DFT results

P63/mmc NbSe2(0001) on Pmmn Ag3Sn(100) / r²SCAN+rVV10 / separation work 0.933 J/m² / d_min (film–substrate) 2.74 angstrom / V_CPD 1.24 eV
TiO₂(100) (P4₂/mnm) with a ScN(100) overlayer / r²SCAN+rVV10 / separation work 0.558 J/m² / d_min (film–substrate) 2.34 angstrom / interface dipole Δ -1.22 eV
WP₂(010) with a ZrSiSe(001) overlayer / r²SCAN+rVV10 / separation work 0.337 J/m² / d_min (film–substrate) 3.00 angstrom / V_CPD -0.113 eV
SrSnO₃(010) with a Mo(110) overlayer, coincidence cell 3 / r²SCAN+rVV10 (remark: this method failed a lab check: work of separation) / separation work 3.31 J/m²
GdGaO₃(001) with an YAlO₃(001) overlayer, coincidence cell 3 / r²SCAN+rVV10 / separation work 3.90 J/m² / d_min (film–substrate) 1.90 angstrom / interface dipole Δ -0.179 eV
Fm-3m ZrN(100) on Fm-3m BaS(100), fit 2 / r²SCAN+rVV10 (remark: this method failed a lab check: work of separation) / separation work 0.661 J/m²
Ba₂TiO₄(101̄) with a cubic ZnS(110) overlayer / r²SCAN+rVV10 / separation work 0.832 J/m² / d_min (film–substrate) 1.93 angstrom / interface dipole Δ 1.55 eV
SnF₄(001) with a HgF₂(110) overlayer, coincidence cell 2 / r²SCAN+rVV10 / separation work 0.167 J/m² / d_min (film–substrate) 2.68 angstrom / interface dipole Δ -0.0270 eV